DFT results

Within ωB97M-V/SMD//B3LYP-D4, the first transition state in the aqueous oxidation of the Si-Si bond of SiH2(OH)-Si(GeH3)3 (a cluster model of SiGe) by peracetic acid (3 further explicit waters, etchant at 1 mol/L, multistep oxidation; at this point: Si-O forms and 2 H transfers) is found to have a WBI(Si–Si_leaving) of 0.90, an intrinsic atomic orbital partial charge on the central silicon atom of 0.91 e, an IAO charge q(Si) of the leaving atom of -0.11 e and a bond order (Wiberg) of the nascent Si–O bond of 0.38.